Be2Cu2O5 (space group Pm) | r2SCAN (remark: the magnetic order is undecided) | largest atomic moment: 0.09 μB | magnetisation: 0.02 T | size of the spin polarisation at Fermi level: 28 % | lead of parallel spins over the best other order: 1 meV per magnetic atom
ZrLaO2 (space group P2_12_12) | r2SCAN | largest atomic moment: 0.02 μB | magnetisation: 0.01 T | size of the spin polarisation at Fermi level: 10 %
Ni3Cu (space group P63/mmc) | r2SCAN | largest atomic moment: 0.63 μB | magnetisation: 0.47 T | size of the spin polarisation at Fermi level: 59 % | lead of parallel spins over the best other order: 31 meV per magnetic atom
Ag4NiPa (space group Cmcm) | r2SCAN (remark: the magnetic order is undecided) | largest atomic moment: 0.68 μB | magnetisation: 0.03 T | size of the spin polarisation at Fermi level: 5 % | lead of parallel spins over the best other order: 0.0 meV per magnetic atom
TaSe (space group P2_1/m) | r²SCAN+rVV10 (remark: the magnetic order is undecided) | largest atomic moment: 0.32 μB | magnetisation: 0.02 T | size of the spin polarisation at Fermi level: 16 % | lead of parallel spins over the best other order: 0.0 meV per magnetic atom
Ta2MnMgSe6 (space group R3) | r²SCAN+rVV10 | largest atomic moment: 4.24 μB | magnetisation: 0.00 T | lead of parallel spins over the best other order: -20 meV per magnetic atom
NiVO(AsO4) (space group Pnma) | r²SCAN+U | largest atomic moment: 1.69 μB | magnetisation: 0.00 T | lead of parallel spins over the best other order: -5 meV per magnetic atom
MnCdCu3AsO6 (space group C2) | r²SCAN+U | largest atomic moment: 4.26 μB | magnetisation: 0.00 T | lead of parallel spins over the best other order: -1 meV per magnetic atom